Ag2LiAsTeSe3 (P1) by optB88-vdW (remark: doubtful: it includes the strain energy of another functional's geometry) → excess enthalpy over a mechanical mixture of I-4 Ag2LiAsSe4 and I-4 Ag2LiAsTe4 -4.119 meV/atom